r²SCAN+rVV10 gives Cu5Se3 (space group P2_1/c, No. 14) a volume of 16.8 Å³/atom.
DFT-r2SCAN gives ZrAgO3 (space group P2_1, No. 4) a volume of 12.5 Å³/atom.